Computed values

formula & system & functional & remark & shortest interfacial C–Ru bond, adsorbate C to surface Ru [Å] & shortest interfacial O–Ru bond, adsorbate O to surface Ru [Å] & C–H bond length in the adsorbate [Å] & C–O bond length in the adsorbate [Å] & O–H bond length in the adsorbate [Å] \\
\hline
CH2OH on Ru(0001) with 11.8 preadsorbed F atoms per nm² & 1.02 nm² surface supercell & rev-vdW-DF2 & the layer rearranges into a higher form than its reference, and a lower one may exist & 2.14 & 2.19 & 1.10 & 1.44 & 1.01 \\